## hexagonal YGaO3 (#185)
GGA-PBEsol results
remark: doubtful
reciprocal of the direction-averaged inverse hole effective mass: 3.047 m₀

## (010)-oriented monoclinic La8AgGa2 surface (#12), 7.7 Å film
GGA-PBEsol results
surface energy: 0.87 J/m²

## hexagonal WMo2VTe8 (#187), neutral hydrogen interstitial (H_i), 36-atom cell
rVV10 results
remark: doubtful: the moment doesn't fit the electron count, so bands are partly filled on this k-mesh
total spin magnetic moment of the cell: 1.707 μ_B
largest atomic spin magnetic moment: 0.473 μ_B

## (11-20)-oriented hexagonal Co2AgAl surface (#187), 4.0 Å film
r²SCAN results
mean density of states in a window of roughly ±0.2 eV centred on E_F: 0.471 states/eV per atom
largest atomic spin magnetic moment: 1.915 μ_B

## (10-10)-oriented trigonal Y3AsS2 surface (#164), 10.2 Å film
r²SCAN results
avg. NN distance r_NN: 2.712 Å
film thickness (nucleus to nucleus): 8.942 Å
closest atom–atom distance: 2.611 Å

## triclinic Sc6As2Te3Se (#2), iodine dopant on a tellurium site (ITe) (site 1 of 2), 1 in 9
LDA results
remark: doubtful: it includes the strain energy of another functional's geometry
substitution energy: 0.39 eV

## Pb6S2Te3Se (C2)
r²SCAN results
remark: doubtful
reciprocal of the direction-averaged inverse hole effective mass: 0.137 m₀

## SrSiV2O8 (P-3)
WC results
atomic volume: 13.3 Å³ per atom

## InAlS2 (Ima2)
LDA results
reciprocal of the direction-averaged inverse hole effective mass: 0.629 m₀

## La2AuGe (Fm-3m)
GGA-PBEsol results
remark: without LO-TO splitting
ω_max(Γ): 125 cm-1

## (100)-oriented orthorhombic BaCoO3 surface (#63), 5.7 Å film
r²SCAN results
net spin moment: 0.60 μB per atom

## orthorhombic SrCuO2, tungsten dopant on a copper site (WCu), 1 in 8
HISS results
remark: doubtful: the cell isn't fully relaxed
mean density of states in a window of roughly ±0.4 eV centred on E_F: 0.104 states/eV per atom

## rhombohedral InGa6As7 (#146), bismuth dopant on an arsenic site (BiAs) (site 2 of 3), 1 in 14
TPSS results
computed energy of the lowest unoccupied state relative to the highest occupied state: 0.162 eV

## Pb4SnSe2Te3 (Imm2)
LDA results
remark: doubtful: the gap is so narrow that the bands may be inverted
reciprocal of the direction-averaged inverse hole effective mass: 0.084 m₀

## (100)-oriented anatase-type TaNO surface, 7.8 Å film
GGA-PBEsol results
ionization potential (IP): 6.34 eV

## rhombohedral In7As4Sb3 (#146), phosphorus dopant on an arsenic site (PAs) (site 2 of 2), 1 in 8
HISS+SOC results
computed width of the largest electronic gap close to E_F: 0.554 eV
computed energy of the lowest unoccupied state relative to the highest occupied state: 0.554 eV

## Cs2SrSn2S4 (C2/m), (100) surface, 7.9 Å film
r²SCAN results
conduction band minimum below the vacuum level: 2.81 eV

## (10-10)-oriented hexagonal Mg3Y3CuZn2 surface (#189), 6.4 Å film
GGA-PBEsol results
surface energy: 1.30 J/m²

## tetragonal Sc2Zr2BiAs (#107), lead dopant on a bismuth site (PbBi), 1 in 5
r2SCAN+SOC results
remark: doubtful: it includes the strain energy of another functional's geometry
substitution energy: 0.24 eV

## TiNb3C3 (R3m), (11-20) surface, 4.6 Å film
GGA-PBEsol results
surface energy: 3.35 J/m²

## Y3Fe4Ga4 (I-43m), (001) surface, 10.9 Å film
GGA-PBEsol results
remark: doubtful
surface energy: 1.67 J/m²

## (110)-oriented orthorhombic Pt3Ni7 surface (#25), 4.2 Å film
PET-OMat-S (machine-learned potential) results
surface energy: 1.78 J/m²

## antiperovskite Mn4N
vdW-DF2 results
mean density of states in a window of roughly ±0.4 eV centred on E_F: 1.492 states/eV per atom
spin polarisation of the electronic states near the Fermi level: 22.46 %
largest atomic spin magnetic moment: 3.355 μ_B
measured: ordered moment = 0.9 μB (perovskite type, for Mn, Mn(f) site, antiparallel to Mn(e))

## Ga6Al2N5As3 (P1), neutral Ga-on-As antisite (site 2 of 3), 32-atom cell
r²SCAN results
average outward breathing displacement of the defect's nearest neighbours: -0.002 Å
max. displacement of host atoms: 0.123 Å

## monoclinic SrPO3F (#14), neutral interstitial oxygen (O_i), 24-atom cell, from the pure elements
TM results
remark: doubtful: it includes the strain energy of another functional's geometry
formation enthalpy: 1.90 eV

## CaScB4 (P6/mmm), (11-20) surface, 4.8 Å film
r²SCAN results
vacuum work function: 3.28 eV

## (001)-oriented orthorhombic Mg5Pt6In surface (#71), 12.5 Å film
LDA results
computed band gap: 0.00 eV

## (11-20)-oriented trigonal HfZrCSb surface (#164), 8.5 Å film
r2SCAN+SOC results
vacuum work function: 3.96 eV

## (010)-oriented monoclinic GaAl4PAs4 surface (#8), 4.0 Å film
PET-OMAD-S (machine-learned potential) results
surface energy: 0.68 J/m²

## LaRhSi2 (Cmcm), (001) surface, 8.4 Å film
HSE results
mean density of states in a window of roughly ±0.2 eV centred on E_F: 0.407 states/eV per atom

## orthorhombic Pb3O4 (#55), vanadium dopant on a lead site (site 1 of 2), 1 in 12
r²SCAN results
a: 6.900 Å
b: 9.839 Å
c: 3.399 Å
average distance from the impurity site to the 6 nearest atoms: 1.931 Å
volume change per atom: -3.319 %

## MnBiVO5 (P1), Cu substituting for Mn, 1 in 4
r²SCAN results
total spin magnetic moment of the cell: 4 μ_B
largest atomic spin magnetic moment: 4.209 μ_B